crystal; symmetry; functional; mean atomic volume [A^3/atom]
Sc₅Co₄Ru; P4/mmm; r²SCAN; 15.7
BiGaTi₂S₆; P2₁/m; r²SCAN; 21.6
NpH₂Br; R3̄m; r²SCAN+rVV10; 16.9
AcNp2O8; C2/m; r²SCAN; 16.1